{"compound": "NiHo2B4O10", "space_group": "P21/c, #14", "method": "r2SCAN+U", "average atomic basin volume of holmium from Bader analysis [Å³]": 12.4, "average atomic basin volume of nickel from Bader analysis [Å³]": 8.7, "average atomic basin volume of boron from Bader analysis [Å³]": 1.2, "average atomic basin volume of oxygen from Bader analysis [Å³]": 11.3}
{"compound": "Na3SmMn3O15As3", "space_group": "P63/m, #176", "method": "r2SCAN+U", "average atomic basin volume of sodium from Bader analysis [Å³]": 9.4, "average atomic basin volume of samarium from Bader analysis [Å³]": 15.0, "average atomic basin volume of manganese from Bader analysis [Å³]": 7.8, "average atomic basin volume of arsenic from Bader analysis [Å³]": 7.6, "average atomic basin volume of oxygen from Bader analysis [Å³]": 15.1}
{"compound": "SnCu2Ca", "space_group": "P63/mmc, #194", "method": "r2SCAN", "average atomic basin volume of calcium from Bader analysis [Å³]": 15.0, "average atomic basin volume of copper from Bader analysis [Å³]": 19.5, "average atomic basin volume of tin from Bader analysis [Å³]": 28.5}
{"compound": "Ca3Sc2ZrAs6", "space_group": "C2/m", "method": "r2SCAN", "average atomic basin volume of calcium from Bader analysis [Å³]": 13.8, "average atomic basin volume of scandium from Bader analysis [Å³]": 11.3, "average atomic basin volume of zirconium from Bader analysis [Å³]": 14.5, "average atomic basin volume of arsenic from Bader analysis [Å³]": 33.5}
{"compound": "V3O7", "space_group": "Pmmn, #59", "method": "r2SCAN+U+rVV10", "average atomic basin volume of vanadium from Bader analysis [Å³]": 7.1, "average atomic basin volume of oxygen from Bader analysis [Å³]": 13.9}
{"compound": "Pa5LiS8", "space_group": "C2, #5", "method": "r2SCAN", "average atomic basin volume of lithium from Bader analysis [Å³]": 4.0, "average atomic basin volume of protactinium from Bader analysis [Å³]": 19.8, "average atomic basin volume of sulfur from Bader analysis [Å³]": 22.6}
{"compound": "Ca2YZn2", "space_group": "P4/mbm", "method": "r2SCAN", "average atomic basin volume of calcium from Bader analysis [Å³]": 16.7, "average atomic basin volume of yttrium from Bader analysis [Å³]": 31.8, "average atomic basin volume of zinc from Bader analysis [Å³]": 35.8}
{"compound": "AuY3Te2", "space_group": "Fddd, #70", "method": "r2SCAN+rVV10", "average atomic basin volume of yttrium from Bader analysis [Å³]": 16.6, "average atomic basin volume of gold from Bader analysis [Å³]": 38.1, "average atomic basin volume of tellurium from Bader analysis [Å³]": 40.5}
{"compound": "RhPdO4", "space_group": "Fdd2, #43", "method": "r2SCAN", "average atomic basin volume of palladium from Bader analysis [Å³]": 10.9, "average atomic basin volume of rhodium from Bader analysis [Å³]": 10.6, "average atomic basin volume of oxygen from Bader analysis [Å³]": 10.2}
{"compound": "Mg2FeIr5B2", "space_group": "P4/mbm", "method": "r2SCAN", "average atomic basin volume of magnesium from Bader analysis [Å³]": 5.0, "average atomic basin volume of iron from Bader analysis [Å³]": 9.5, "average atomic basin volume of iridium from Bader analysis [Å³]": 19.2, "average atomic basin volume of boron from Bader analysis [Å³]": 6.3}
{"compound": "AuPd4Ti", "space_group": "Cmme, #67", "method": "r2SCAN", "average atomic basin volume of titanium from Bader analysis [Å³]": 9.7, "average atomic basin volume of palladium from Bader analysis [Å³]": 15.9, "average atomic basin volume of gold from Bader analysis [Å³]": 18.3}
{"compound": "Zn2Co6CN", "space_group": "P4/mmm, #123", "method": "r2SCAN", "average atomic basin volume of cobalt from Bader analysis [Å³]": 10.6, "average atomic basin volume of zinc from Bader analysis [Å³]": 11.9, "average atomic basin volume of carbon from Bader analysis [Å³]": 7.8, "average atomic basin volume of nitrogen from Bader analysis [Å³]": 7.7}